Calculated properties

Q: What does r2SCAN give for monoclinic Bi2AgNaO4 (space group C2, monoclinic)?
A: The net magnetic moment μ is 0.0 Bohr magnetons per atom.

Q: What does r²SCAN+U+rVV10 give for CrC2O4·2H2O (space group I222)?
A: The net magnetic moment μ is 0.0 Bohr magnetons per atom.

Q: What does PBE give for antiperovskite Ca3GeN?
A: The D_calc is 3.07 g/cm3, the decomposition energy (negative if stable) is -17 meV per atom, the cohesive energy per atom is 3.68 eV/atom and the electronic DOS g(EF) is 0.89 per eV per atom.

Q: What does r²SCAN+rVV10 give for Ca2BN (space group C2/m)?
A: The D_calc is 2.22 g/cm3, the decomposition energy (negative if stable) is 18 meV per atom, the cohesive energy per atom is 4.73 eV/atom and the electronic DOS g(EF) is 0.29 per eV per atom.

Task: estimate the r²SCAN+rVV10 result for HgSn3 (space group R-3m).
Answer: E_f 0.1 eV/atom

Q: What does r2SCAN give for Ti2Ta3Ir3 (space group P63/mcm)?
A: The E_f is -0.6 eV/atom.

Task: estimate the r2SCAN result for rhombohedral CaGe2P2 (space group R-3m, rhombohedral).
Answer: D_calc 3.96 g/cm3, decomposition energy (negative if stable) 98 meV per atom, cohesive energy per atom 3.81 eV/atom and electronic DOS g(EF) 0.07 per eV per atom

Q: What does r2SCAN give for tetragonal Cu2OsZr2Sc (space group P4/mmm, tetragonal)?
A: The D_calc is 8.72 g/cm3, the decomposition energy (negative if stable) is 29 meV per atom, the cohesive energy per atom is 5.54 eV/atom and the electronic DOS g(EF) is 0.73 per eV per atom.

Task: estimate the HSEsol result for tetragonal SnAgNaTe2 (space group P4/nmm, tetragonal).
Answer: volume 28 Å³ per atom

Q: What does HSE06 give for tetragonal ordered LiMg0.5Zn0.5As (space group P-4m2, tetragonal)?
A: The calculated minimum vertical gap between the valence and conduction bands is 1.80 eV.

Task: estimate the HSE06 result for monoclinic ScCs3F6 (space group P2_1/c, monoclinic).
Answer: calculated band gap 8.5 eV

Task: estimate the r²SCAN+rVV10 result for monoclinic YLu2N2I3 (space group C2/m, monoclinic).
Answer: D_calc 6.85 g/cm3, decomposition energy (negative if stable) 194 meV per atom and cohesive energy per atom 5.13 eV/atom

Task: estimate the HSE06 result for Tl2MgHgF6 (space group Fm-3m).
Answer: calculated band gap 4.6 eV

Task: estimate the r2SCAN result for monoclinic CoMnO5P (space group C2/c, monoclinic).
Answer: D_calc 4.29 g/cm3, decomposition energy (negative if stable) 7 meV per atom and cohesive energy per atom 5.23 eV/atom

Q: What does r2SCAN give for triclinic Fe3CoCaNa3O8 (space group P1, triclinic)?
A: The net magnetic moment μ is 0.1 Bohr magnetons per atom.

Task: estimate the r²SCAN+U result for trigonal Fe4K2O7 (space group P-31m, trigonal).
Answer: D_calc 4.26 g/cm3 and decomposition energy (negative if stable) -5 meV per atom